Computed values

We ran Slack's formula on r²SCAN's elastic constants on chalcopyrite ZnGeP2 in I-42d, no. 122 and found that its lattice thermal conductivity at 300 K from the Slack model is 15.5 W/mK. When ZnGeP2 (I-42d) is measured, the thermal conductivity is 0.35 W/(cm K) (chalcopyrite, single crystal).

We ran r²SCAN on the (20-21) facet of hexagonal ZrTi2 in P6/mmm, no. 191 and found that its γ_surf is 1.85 J/m².

We ran r²SCAN+U with the gap of HSE06, with independent particles on monoclinic Mg8V5O16 in C2/m, no. 12 (gap: HSE06, wavelength: 365, period: 100, width: 30, height: 150) and found that its film n at 365 nm is 1.99 and its optical constant k of the film at 365 nm is 0.09.

When orthorhombic Mg2InPN4 in Pmn21, no. 31 is calculated with r²SCAN, the highest principal lattice thermal conductivity (LTC) at 300 K from an r2SCAN phonon BTE calculation is 33.28 W/mK.